{"compound": "rutile palladium(IV) oxide", "method": "r2SCAN meta-GGA", "density [g/cm³]": 7.16, "experiment": "density = 7.44 g/cm³ (rutile, powder, pycnometric)"}
{"compound": "SrCaCu3", "space_group": "Cmcm", "method": "r2SCAN meta-GGA", "mean Bader basin volume (Sr) [Å³]": 19.6, "mean Bader basin volume (Ca) [Å³]": 16.5, "mean Bader basin volume (Cu) [Å³]": 25.7}
{"compound": "Ga3La10Sb3", "space_group": "P-62m, no. 189", "method": "r2SCAN meta-GGA", "electrons per atom (filled shells, Ga 4p)": 2.3, "band centre from the Fermi level (filled shells, Ga 4p) [eV]": -0.86, "electrons per atom (filled shells, Sb 5s)": 1.5, "band centre from the Fermi level (filled shells, Sb 5s) [eV]": -9.32, "electrons per atom (filled shells, Sb 5p)": 3.6, "band centre from the Fermi level (filled shells, Sb 5p) [eV]": -2.65}
{"compound": "trizinc diphosphate", "space_group": "P-1, no. 2", "method": "r2SCAN meta-GGA", "distance to the next valence band [eV]": 0.35}
{"compound": "Cl5GaMn", "space_group": "C2/c, no. 15", "method": "r²SCAN+U+rVV10", "electron density of states mass [m_e]": 0.60, "effective density of conduction states at 300 K [per cm³]": 1.2e+19, "distance to the next conduction band of its spin [eV]": 0.58, "hole mass [m_e]": 3.7, "hole density of states mass [m_e]": 4.6, "effective density of valence states at 300 K [per cm³]": 2.5e+20}
{"compound": "IPrS", "space_group": "R-3m, no. 166", "method": "r²SCAN+rVV10", "mean electron mass [electron masses]": 1.30}
{"compound": "Mg3Sb", "space_group": "Pm-3m, no. 221", "method": "r2SCAN meta-GGA", "absorption of a small sphere in water (400 to 700 nm) [μm²/μm³]": 14, "absorption of a small sphere in water (700 to 1350 nm) [μm²/μm³]": 3.2}
{"compound": "RaGdCuO2(BO3)", "space_group": "P4bm", "method": "r2SCAN meta-GGA", "energy of formation [eV per atom]": -2.7}